With r2SCAN+rVV10, we obtain for the removal of one surface atom as SrBr2(g) on initially bare tetragonal SrTiO3(001), TiO2-ended, after replacing 2.5 O per nm² by 2 Br each (1.21 nm² cell) (remark: not checked against measurements; a rebuilt layer, which a real surface needn't reach; an upper bound) an energy of removal at the most favourable site found, using surface ligands where any are needed of 4.40 eV. Calculations on the removal of one surface atom as SiI4(g) on 7.5 I/nm² adsorbed on the initially bare 4H-SiC (11-20) surface (lateral cell area of 1.07 nm²) with HSE06//r2SCAN+rVV10 (remark: not checked against measurements; an upper bound) yield an energy of removal at the most favourable site found, using surface ligands where any are needed of 2.01 eV.